Calculated properties

| compound | case | method | remark | ¹¹⁵In hyperfine tensor average (A_xx + A_yy + A_zz)/3 [MHz] | principal value of A(¹¹⁵In) with the smallest magnitude [MHz] | ¹¹⁵In HFCC (intermediate-magnitude principal component) [MHz] | largest-magnitude eigenvalue of the In-115 hyperfine matrix [MHz] |
|---|---|---|---|---|---|---|---|
| In-Ga-Zn oxide (amorphous, 5:1:3 metal atomic ratio) | In atom (neighbours O at 2.05, 2.13, 2.13, 2.14 and 2.33 Å; nearest metal Zn at 2.89 Å; 2.25 Å from the defect) at an O vacancy (charge +1; the missing O was bonded to 3 In and 1 Zn; nearest metals Zn at 1.9 Å, In at 2.1 Å, In at 2.2 Å, In at 2.8 Å and Zn at 3.0 Å) | HSE06 on r²SCAN geometries | not checked against measurements; a learned potential made the glass; it may ionize in a larger cell; this method's Ga and In couplings were 30 to 70% too small in two measured radicals; the isotropic part lacks core polarization; this form is never the stable one in HSE06 | 169 | 163 | 164 | 181 |